{"compound": "PbCd3Se3Te", "space_group": "Pmm2", "method": "DFT (PBEsol)", "remark": "without LO-TO splitting", "ω_max(Γ) [cm^-1]": 178}